First-principles data

| Compound | System | Theory | Remark | Result |
|---|---|---|---|---|
| ZrSiO4 (amorphous) | reaction Si-O + H2 → Si-H + H-O of one molecule with one Si-O bond, at one 1.65 Å bond picked as typical, with the attacked Si bonded to 4 O, and the leaving O to 1 Si and 2 Zr at angles of 98° and 139° to the bond, with the molecule beside it, before it reacts | r2SCAN+rVV10 | a learned potential made the glass | QTAIM charge of the attacked Si center 3.22 e; Bader charge on the leaving O atom -1.50 e; Bader effective charge of the attacking H atom from the molecule 0.00 e; AIM charge on the hydrogen atom being transferred 0.01 e |
| amorphous SiO2 with one OH group per six Si atoms (Si36O75H6 model) | reaction Si-O + H2S → Si-SH + H-O of one molecule with one Si-O bond, at one 1.61 Å bond picked for a low product, with the attacked Si bonded to 4 O, and the leaving O to 2 Si at an angle of 141° to the bond, in the product | r2SCAN+rVV10 | the glass is a bond-switching model | QTAIM charge of the attacked Si center 3.13 e; Bader charge on the leaving O atom -1.49 e; Bader charge of the sulfur from the molecule -0.64 e; AIM charge on the hydrogen atom being transferred 0.67 e |
| 7 at.% F-doped silica glass (SiOF) modeled as Si36F8O68 | reaction Si-O + HBr → Si-Br + H-O of one molecule with one Si-O bond, at one 1.62 Å bond picked for a low transition state, with the attacked Si bonded to 1 F and 3 O, and the leaving O to 2 Si at an angle of 122° to the bond, before the molecule comes | r2SCAN+rVV10 | the glass is a bond-switching model | QTAIM charge of the attacked Si center 3.27 e; Bader charge on the leaving O atom -1.62 e |
| a-Si:H supercell of composition H12Si108 (hydrogen atomic fraction 10%) | reaction Si-Si + H2S → Si-SH + H-Si of one molecule with one Si-Si bond, at one 2.41 Å bond picked as typical, with the attacked Si bonded to 4 Si, and the leaving Si to 4 Si at angles of 90°, 107° and 118° to the bond, at the transition state | r2SCAN+rVV10 | a learned potential made the glass | QTAIM charge of the attacked Si center 0.33 e; Bader charge on the leaving Si atom -0.16 e; Bader charge of the sulfur from the molecule -0.43 e; AIM charge on the hydrogen atom being transferred 0.04 e |
| hydrogenated amorphous silicon carbide (a-SiC:H, 42 at.% H, Si40C44H60 cell) | reaction Si-C + HCl → Si-Cl + H-C of one molecule with one Si-C bond, at one 1.92 Å bond picked as typical, with the attacked Si bonded to 4 C, and the leaving C to 2 H and 2 Si at angles of 103°, 109° and 120° to the bond, in the product | r2SCAN+rVV10 | the glass is a bond-switching model | QTAIM charge of the attacked Si center 2.68 e; Bader charge on the leaving C atom -0.59 e; Bader charge of the chlorine from the molecule -0.76 e; AIM charge on the hydrogen atom being transferred -0.02 e |